Simulation summary

* intermetallic NbNiSn (F-43m): HSE12s elastic stiffness constant C44 73.25 GPa, Poisson's ratio (Voigt–Reuss–Hill average) 0.302, longitudinal acoustic velocity (polycrystalline average) 5.520 km/s, v_t (polycrystal) 2.941 km/s, Θ_D (elastic) 377.2 K
* Tl2Ga2AlSb5 (thallium gallium aluminum antimonide) (R3m): PET-OMAD-S (machine-learned potential) elastic stiffness constant C44 16.10 GPa, Poisson's ratio (Voigt–Reuss–Hill average) 0.310, longitudinal acoustic velocity (polycrystalline average) 3.317 km/s, v_t (polycrystal) 1.740 km/s, Θ_D (elastic) 183.0 K
* Zn4BaGe2Si (P4/mmm): SevenNet-l3i5 (machine-learned potential) elastic stiffness constant C44 21.50 GPa, Poisson's ratio (Voigt–Reuss–Hill average) 0.346, longitudinal acoustic velocity (polycrystalline average) 3.581 km/s, v_t (polycrystal) 1.737 km/s, Θ_D (elastic) 212.7 K
* Sn5S2Se2Te (R3m): GGA-PBEsol elastic stiffness constant C44 50.31 GPa, Poisson's ratio (Voigt–Reuss–Hill average) 0.261, longitudinal acoustic velocity (polycrystalline average) 4.030 km/s, v_t (polycrystal) 2.292 km/s, Θ_D (elastic) 255.8 K
* intermetallic MoRh2Zn (P4/mmm): PET-MAD-S 1.6 (machine-learned potential) elastic stiffness constant C44 136.7 GPa, Poisson's ratio (Voigt–Reuss–Hill average) 0.296, longitudinal acoustic velocity (polycrystalline average) 5.543 km/s, v_t (polycrystal) 2.982 km/s, Θ_D (elastic) 411.6 K
* PbTe3 (lead telluride) (P4/mmm): PET-OMAD-S (machine-learned potential) elastic stiffness constant C44 2.31 GPa, Poisson's ratio (Voigt–Reuss–Hill average) 0.382
* MgAuZn2Se4 (magnesium gold zinc selenide) (I-42m): PET-OMAD-S (machine-learned potential) (remark: doubtful: the cell is unstable against strain in DFT) elastic stiffness constant C44 23.47 GPa, Poisson's ratio (Voigt–Reuss–Hill average) 0.384, longitudinal acoustic velocity (polycrystalline average) 3.680 km/s, v_t (polycrystal) 1.597 km/s, Θ_D (elastic) 186.8 K
* In3P2As (P6_3mc): PET-MAD-S 1.6+D3(BJ) (machine-learned potential) elastic stiffness constant C44 23.18 GPa, Poisson's ratio (Voigt–Reuss–Hill average) 0.309, hardness (Vickers, empirical estimate) 4.246 GPa, longitudinal acoustic velocity (polycrystalline average) 4.473 km/s, v_t (polycrystal) 2.352 km/s, Θ_D (elastic) 263.6 K
* IrPdNi2Si2 (iridium palladium nickel silicide) (P4mm): SevenNet-l3i5 (machine-learned potential) elastic stiffness constant C44 47.70 GPa, Poisson's ratio (Voigt–Reuss–Hill average) 0.394, longitudinal acoustic velocity (polycrystalline average) 5.639 km/s, v_t (polycrystal) 2.362 km/s, Θ_D (elastic) 340.9 K
* SrPb2SnO (strontium lead tin oxide) (P4/mmm): LDA elastic stiffness constant C44 28.45 GPa, Poisson's ratio (Voigt–Reuss–Hill average) 0.275, longitudinal acoustic velocity (polycrystalline average) 3.475 km/s, v_t (polycrystal) 1.938 km/s, Θ_D (elastic) 221.0 K
* intermetallic TiTaIn2 (P4/mmm): MACE-MPA-0 (machine-learned potential) elastic stiffness constant C44 85.18 GPa, Poisson's ratio (Voigt–Reuss–Hill average) 0.317, longitudinal acoustic velocity (polycrystalline average) 4.463 km/s, v_t (polycrystal) 2.313 km/s, Θ_D (elastic) 287.9 K
* Zn2Ba2O2SeTe (P3m1): PET-OMat-S (machine-learned potential) elastic stiffness constant C44 18.89 GPa, Poisson's ratio (Voigt–Reuss–Hill average) 0.298, longitudinal acoustic velocity (polycrystalline average) 3.671 km/s, v_t (polycrystal) 1.970 km/s, Θ_D (elastic) 222.8 K
* intermetallic Mg2Ti2Pd (I4/mmm): PET-OMAD-S (machine-learned potential) elastic stiffness constant C44 57.60 GPa, Poisson's ratio (Voigt–Reuss–Hill average) 0.327, longitudinal acoustic velocity (polycrystalline average) 4.836 km/s, v_t (polycrystal) 2.450 km/s, Θ_D (elastic) 313.7 K
* Hg2Cd4SeTe5 (P3m1): PET-MAD-S 1.6 (machine-learned potential) elastic stiffness constant C44 9.94 GPa, Poisson's ratio (Voigt–Reuss–Hill average) 0.364, longitudinal acoustic velocity (polycrystalline average) 2.956 km/s, v_t (polycrystal) 1.367 km/s, Θ_D (elastic) 141.2 K
* intermetallic Y3LiAl2 (P4/mmm): PET-MAD-S 1.6 (machine-learned potential) elastic stiffness constant C44 41.10 GPa, Poisson's ratio (Voigt–Reuss–Hill average) 0.212, longitudinal acoustic velocity (polycrystalline average) 4.748 km/s, v_t (polycrystal) 2.869 km/s, Θ_D (elastic) 325.7 K
* MgBaSe2O6 (R-3): SevenNet-0+D3(BJ) (machine-learned potential) elastic stiffness constant C44 14.29 GPa, Poisson's ratio (Voigt–Reuss–Hill average) 0.319, longitudinal acoustic velocity (polycrystalline average) 4.436 km/s, v_t (polycrystal) 2.287 km/s, Θ_D (elastic) 307.8 K
* LiAgIn2S4 (lithium silver indium sulfide) (I-4): PET-MAD-S 1.6 (machine-learned potential) elastic stiffness constant C44 22.89 GPa, Poisson's ratio (Voigt–Reuss–Hill average) 0.351, longitudinal acoustic velocity (polycrystalline average) 4.004 km/s, v_t (polycrystal) 1.917 km/s, Θ_D (elastic) 223.4 K
* Cs3Li3As2 (cesium lithium arsenide) (R-3m): MACE-MPA-0 (machine-learned potential) elastic stiffness constant C44 9.95 GPa, Poisson's ratio (Voigt–Reuss–Hill average) 0.309, longitudinal acoustic velocity (polycrystalline average) 2.643 km/s, v_t (polycrystal) 1.389 km/s, Θ_D (elastic) 141.8 K
* Sn3Ge2Si (P3m1): GFN1-xTB (tight binding) elastic stiffness constant C44 19.21 GPa, Poisson's ratio (Voigt–Reuss–Hill average) 0.351, hardness (Vickers, empirical estimate) 3.284 GPa, longitudinal acoustic velocity (polycrystalline average) 4.256 km/s, v_t (polycrystal) 2.039 km/s, Θ_D (elastic) 224.8 K
* Cd4HgS3Te2 (R3m): GGA-PBEsol elastic stiffness constant C44 12.51 GPa, Poisson's ratio (Voigt–Reuss–Hill average) 0.364, longitudinal acoustic velocity (polycrystalline average) 3.457 km/s, v_t (polycrystal) 1.597 km/s, Θ_D (elastic) 175.7 K
* HgCd6Se3Te4 (R3m): MACE-MPA-0 (machine-learned potential) elastic stiffness constant C44 10.62 GPa, Poisson's ratio (Voigt–Reuss–Hill average) 0.342, longitudinal acoustic velocity (polycrystalline average) 3.062 km/s, v_t (polycrystal) 1.501 km/s, Θ_D (elastic) 154.9 K
* Ti4Ni4In2SbP (I-4): PET-OMat-S+D3(BJ) (machine-learned potential) elastic stiffness constant C44 68.76 GPa, Poisson's ratio (Voigt–Reuss–Hill average) 0.273, longitudinal acoustic velocity (polycrystalline average) 5.771 km/s, v_t (polycrystal) 3.227 km/s, Θ_D (elastic) 424.8 K
* intermetallic Ca3AgGa2 (P4/mmm): MACE-MPA-0 (machine-learned potential) elastic stiffness constant C44 29.28 GPa, Poisson's ratio (Voigt–Reuss–Hill average) 0.211, longitudinal acoustic velocity (polycrystalline average) 4.036 km/s, v_t (polycrystal) 2.442 km/s, Θ_D (elastic) 274.4 K
* YNiSiN (P4/nmm): PET-OMAD-S (machine-learned potential) elastic stiffness constant C44 89.89 GPa, Poisson's ratio (Voigt–Reuss–Hill average) 0.298, longitudinal acoustic velocity (polycrystalline average) 6.542 km/s, v_t (polycrystal) 3.511 km/s, Θ_D (elastic) 492.6 K
* ZrHf2Ru (P4mm): PET-OMAD-S (machine-learned potential) elastic stiffness constant C44 61.47 GPa, Poisson's ratio (Voigt–Reuss–Hill average) 0.298, longitudinal acoustic velocity (polycrystalline average) 4.024 km/s, v_t (polycrystal) 2.158 km/s, Θ_D (elastic) 268.3 K
* intermetallic SrRu2Ga3 (P6/mmm): PET-MAD-S 1.6 (machine-learned potential) elastic stiffness constant C44 73.09 GPa, Poisson's ratio (Voigt–Reuss–Hill average) 0.271, longitudinal acoustic velocity (polycrystalline average) 4.976 km/s, v_t (polycrystal) 2.791 km/s, Θ_D (elastic) 351.5 K
* Y2Zn2Te (P-6m2): PET-OMat-S (machine-learned potential) elastic stiffness constant C44 41.44 GPa, Poisson's ratio (Voigt–Reuss–Hill average) 0.257, longitudinal acoustic velocity (polycrystalline average) 4.245 km/s, v_t (polycrystal) 2.428 km/s, Θ_D (elastic) 276.1 K
* Cu6InAl (P-6m2): PET-OMAD-S (machine-learned potential) elastic stiffness constant C44 46.95 GPa, Poisson's ratio (Voigt–Reuss–Hill average) 0.334, longitudinal acoustic velocity (polycrystalline average) 4.687 km/s, v_t (polycrystal) 2.343 km/s, Θ_D (elastic) 334.1 K
* intermetallic Ti2TaNi (P4/mmm): PET-OMat-S (machine-learned potential) elastic stiffness constant C44 77.61 GPa, Poisson's ratio (Voigt–Reuss–Hill average) 0.347, longitudinal acoustic velocity (polycrystalline average) 4.948 km/s, v_t (polycrystal) 2.392 km/s, Θ_D (elastic) 320.1 K
* TiSn2S3Se3 (R3): MACE-MPA-0+D3(BJ) (machine-learned potential) elastic stiffness constant C44 11.28 GPa, Poisson's ratio (Voigt–Reuss–Hill average) 0.246
* Cu2AgSbTe4 (I-42m): PET-MAD-S 1.6 (machine-learned potential) elastic stiffness constant C44 10.14 GPa, Poisson's ratio (Voigt–Reuss–Hill average) 0.403, longitudinal acoustic velocity (polycrystalline average) 3.103 km/s, v_t (polycrystal) 1.251 km/s, Θ_D (elastic) 136.1 K
* V4WC4 (I4/m): PET-OMAD-S (machine-learned potential) elastic stiffness constant C44 102.3 GPa, Poisson's ratio (Voigt–Reuss–Hill average) 0.285, longitudinal acoustic velocity (polycrystalline average) 7.279 km/s, v_t (polycrystal) 3.991 km/s, Θ_D (elastic) 618.5 K